First-principles data

[LAK on r2SCAN geometries] amorphous In-Ga-Zn oxide (In:Ga:Zn = 2:1:2), O atom (bonded to 2 In and 2 Zn at 1.99 to 2.19 Å), defect-free, quenched sample 6 (remark: such values missed their lab check; a learned potential made the glass): quadrupole coupling C_Q of ¹⁷O = 1.62 MHz
[HSE06 on r2SCAN geometries] a-InGaZnO4 obtained at a quenching rate of 270 K ps⁻¹, O atom (neighbours Ga at 1.91 Å (which has 5 O), Ga at 1.91 Å (5 O), In at 2.20 Å (5 O); 3.59 Å from the defect) at an O vacancy with one H 3.6 Å away (charge -1; as H on metal; the missing O was bonded to 2 In and 1 Ga; the metals nearest to the vacant site are Zn at 1.5 Å, In at 1.9 Å, Zn at 2.1 Å, Zn at 2.6 Å and Ga at 3.0 Å) (remark: such values missed their lab check; a learned potential made the glass; metals trap two of the electrons, and in HSE06 such forms are almost never as stable as charge +1; includes a lasting rearrangement of the glass): quadrupole coupling C_Q of ¹⁷O = 3.36 MHz, field-gradient asymmetry η = 0.70
[LAK on r2SCAN geometries] amorphous gallium zinc oxide with an atomic Ga:Zn ratio of 1:1, O atom (bonded to 1 Ga and 3 Zn at 1.84 to 2.15 Å), defect-free, quenched sample 3 (remark: such values missed their lab check; a learned potential made the glass): quadrupole coupling C_Q of ¹⁷O = -2.92 MHz
[HSE06 on r2SCAN geometries] amorphous indium zinc oxide with an atomic In:Zn ratio of 1:5, O atom (bonded to 4 Zn; 3.91 Å from the defect) at an O vacancy with one H 2.3 Å away (charge -1; as H on metal; the missing O was bonded to 1 In and 4 Zn; the metals nearest to the vacant site are Zn at 1.5 Å, Zn at 1.7 Å, Zn at 2.0 Å, Zn at 2.4 Å and In at 2.4 Å) (remark: such values missed their lab check; a learned potential made the glass; it may ionize in a larger cell; metals trap two of the electrons, and in HSE06 such forms are almost never as stable as charge +1): quadrupole coupling C_Q of ¹⁷O = -2.06 MHz
[HSE06 on r2SCAN geometries] amorphous gallium zinc oxide with an atomic Ga:Zn ratio of 5:1, O atom (bonded to 3 Ga; 2.57 Å from the defect) at interstitial H (charge -1; as H on metal; nearest metals Ga at 1.5 Å, Ga at 2.5 Å, Ga at 2.8 Å, Ga at 2.9 Å and Ga at 2.9 Å) (remark: such values missed their lab check; a learned potential made the glass; usually not the lowest form at this charge; includes a lasting rearrangement of the glass): quadrupole coupling C_Q of ¹⁷O = 6.10 MHz
[LAK on r2SCAN geometries] amorphous indium gallium oxide with an atomic In:Ga ratio of 1:1, O atom (bonded to 3 Ga; 2.45 Å from the defect) at an O vacancy with one H 2.1 Å away (charge -1; as H on metal; the missing O was bonded to 1 In and 2 Ga; the metals nearest to the vacant site are Ga at 1.4 Å, In at 1.7 Å, Ga at 2.5 Å, Ga at 3.4 Å and Ga at 3.4 Å) (remark: such values missed their lab check; a learned potential made the glass; the structure isn't a minimum in HSE06; metals trap two of the electrons, and in HSE06 such forms are almost never as stable as charge +1): quadrupole coupling C_Q of ¹⁷O = 4.98 MHz
[HSE06 on r2SCAN geometries] amorphous In-Zn oxide (In:Zn = 2:1), O atom (bonded to 3 In and 1 Zn; 3.92 Å from the defect) at interstitial H (charge -1; as a hydroxyl; nearest metals In at 2.4 Å, In at 2.7 Å, In at 2.7 Å, In at 3.3 Å and In at 3.4 Å) (remark: such values missed their lab check; a learned potential made the glass; it may ionize in a larger cell; metals trap two of the electrons, and in HSE06 such forms are almost never as stable as charge +1): quadrupole coupling C_Q of ¹⁷O = -0.96 MHz
[LAK on r2SCAN geometries] amorphous indium gallium oxide with an atomic In:Ga ratio of 1:5, O atom (bonded to 3 Ga; 3.82 Å from the defect) at interstitial H (charge -1; as a hydroxyl; nearest metals Ga at 2.5 Å, Ga at 2.5 Å, Ga at 2.6 Å, Ga at 2.6 Å and Ga at 2.9 Å) (remark: such values missed their lab check; a learned potential made the glass; metals trap two of the electrons, and in HSE06 such forms are almost never as stable as charge +1; includes a lasting rearrangement of the glass): quadrupole coupling C_Q of ¹⁷O = 4.04 MHz